Task: estimate the hybrid DFT (HSE06) result for YScGaN3 (P3m1) (on the lattice of YScInN3).
Answer: calculated smallest direct gap 2.995 eV

Q: What does DFT (PBE) give for Ru$_3$WO$_8$ (R-3) (biaxially strained by +2.4% in the (0001) plane)?
A: The density of states within about 0.4 eV of the Fermi level is 0.666 states/eV per atom.

Q: What does DFT (PBE) give for LiZnPO$_4$ (I-4) ([001] axis strained uniaxially by +2%)?
A: The electron effective mass is 0.53 m_e.

Q: What does MACE-MPA-0 (machine-learned potential) give for YInGa$_2$O$_6$ (P-3m1)?
A: The formation energy is -2.4 eV/atom.

Task: estimate the PET-MAD-S 1.6+D3(BJ) (machine-learned potential) result for ZnHgSeTe (Pmm2) (biaxially strained by +4.5% in the (001) plane).
Answer: energy relative to the unstrained cell 17.05 meV/atom and mean in-plane stress, positive in tension 2.090 GPa

Q: What does DFT-LDA give for ScRh$_6$C$_2$Te$_2$ (Pm)?
A: The calculated band gap is 0.0 eV.

Task: estimate the LAK result for Co$_{15}$Al$_4$ (P4/mmm).
Answer: density of states within about 0.4 eV of the Fermi level 0.535 states/eV per atom, spin polarisation near the Fermi level -46.76 % and largest spin moment on one atom 1.953 μB

Task: estimate the DFT (PBEsol) result for TiNbSi$_4$ (F222) ([001] axis strained uniaxially by +1.5%).
Answer: longest distance from Nb to its first shell of neighbours 2.787 Å and mean transverse strain -0.267 %

Q: What does DFT (PBE) give for SnGe$_2$Si$_7$ (R3m) (biaxially strained by +1.5% in the (0001) plane)?
A: The lattice constant a is 4.045 Å, the lattice constant c is 48.61 Å, the density is 3.331 g/cm³, the mean distance to the nearest neighbour is 2.404 Å, the shortest distance from Ge to its first shell of neighbours is 2.433 Å and the longest distance from Ge to its first shell of neighbours is 2.675 Å.

Q: What does r2SCAN+SOC give for SnGe$_5$Si$_2$ (P3m1)?
A: The formation energy is 0.1 eV/atom.

Task: estimate the DFT (PBEsol) result for Zr2Al (I4/mcm) (-0.8% biaxial strain in the (001) plane).
Answer: volume 20 Å³/atom

Task: estimate the DFT (r2SCAN) result for TiHfCN (P4/mmm) (-2.4% biaxial strain in the (100) plane).
Answer: volume 11 Å³/atom

Task: estimate the PBE+D3(BJ) result for In$_3$GaPAs$_3$ (Pmm2) (biaxially strained by -3% in the (001) plane).
Answer: volume 25 Å³/atom

Task: estimate the EAM (force field) result for Fe$_2$Co$_2$PdNi (Cm).
Answer: volume 12 Å³/atom

Q: What does DFT (PBE) give for beta-Ta$_2$N ([0001] axis strained uniaxially by +2.4%)?
A: The density of states within about 0.2 eV of the Fermi level is 0.367 states/eV per atom and the uniaxial stress, positive in tension is 7.655 GPa.

Task: estimate the DFT (PBE) result for PdCo$_2$PtGe$_2$ (P-6m2).
Answer: density of states within about 0.2 eV of the Fermi level 0.723 states/eV per atom, spin polarisation near the Fermi level -42.41 % and largest spin moment on one atom 1.317 μB

Q: What does DFT (r2SCAN) give for V$_4$GaS$_8$ (F-43m) (remark: doubtful: the average over energy may be far from the value at the Fermi level itself, and can even change the other way)?
A: The density of states within about 0.4 eV of the Fermi level is 0.264 states/eV per atom and the spin polarisation near the Fermi level is -41.01 %.

Q: What does DFT (PBEsol) give for KAlSTe (Pmm2)?
A: The density of states within about 0.2 eV of the Fermi level is 0.043 states/eV per atom.

Q: What does DFT (PBE) give for Ti$_4$MnAs (P4/mcc)?
A: The volume is 16 Å³/atom.

Task: estimate the hybrid DFT (HSE06) result for SC16 AlAs.
Answer: calculated smallest direct gap 0.994 eV
Experiment gives AlAs (cubic, F-43m) a smallest direct gap of 2.95 eV.

Task: estimate the DFT (PBE) result for Li$_2$TaNbO$_6$ (R3) ((0001) plane strained biaxially by +4.5%, remaining dimensions unchanged).
Answer: mean distance to the nearest neighbour 1.998 Å, shortest distance from Ta to its first shell of neighbours 1.931 Å and longest distance from Ta to its first shell of neighbours 2.154 Å

Q: What does DFT (PBE) give for InGaSeTe (Ima2) ((001) plane strained biaxially by +1.5%, remaining dimensions unchanged)?
A: The mean distance to the nearest neighbour is 2.746 Å, the shortest distance from Te to its first shell of neighbours is 2.687 Å and the longest distance from Te to its first shell of neighbours is 2.687 Å.

Q: What does DFT (r2SCAN) give for NaBiZr$_2$O$_6$ (R3) (biaxially strained by -1% in the (10-10) plane)?
A: The lowest optical phonon at the zone centre (negative if imaginary) is 110.3 cm⁻¹, the mean electronic relative permittivity is 4.804 and the long-wavelength refractive index (mean over directions) is 2.192.

Task: estimate the PET-OMat-S (machine-learned potential) result for Cd$_2$Mn$_2$SeTe$_3$ (P3m1) ([1-100] axis strained uniaxially by +1.5%).
Answer: volume 26 Å³/atom